We ran r2SCAN+rVV10 on CoI₆Sn₂ (C2/m, #12) and found that its direction-averaged hole mass mh (harmonic mean) is 0.443 m_e and its highest spin moment of any atom is 2.534 Bohr magnetons.